First-principles data

Compound & Space group & Method & Electron effective mass [m_e] \\
\hline
trigonal ordered AlAs$_{0.5}$Sb$_{0.5}$ & P3m1 & rev-vdW-DF2 & 0.11 \\
InAl4Sb5 & R3m & GGA-PBE & 0.05 \\